BEEF-vdW gives Al1 Au1 Ta2 [P4/mmm] a density of states within about 0.2 eV of the Fermi level of 0.547 states/eV per atom, a mean Fermi velocity of 3.984 10⁵ m/s, a shear modulus (Hill average) of 71.93 GPa, a Young's modulus (Hill average) of 189.4 GPa, an elastic constant C11 of 320.8 GPa and an elastic constant C12 of 77.35 GPa. rVV10 predicts that the point defect Na_{Ti} in L12 TiPd3 (25% Na) (remark: doubtful: the average over energy may be far from the value at the Fermi level itself, and can even change the other way) has a density of states within about 0.4 eV of the Fermi level of 0.681 states/eV per atom.